When MgZnSn2O6 in R3 is calculated with MACE-MPA-0 (machine-learned potential), the G_H is 63.42 GPa, the Young's modulus E in the Hill approximation is 166.2 GPa, the ω_max(Γ) of the simulation cell is 640.3 cm^-1, the energy relative to the composition-weighted average of ZnSnO3 and MgSnO3 in their R32 forms is -3.707 meV atom⁻¹, the VRH Poisson's ratio is 0.310 and the longitudinal sound velocity v_l (polycrystalline) is 6.212 km s⁻¹.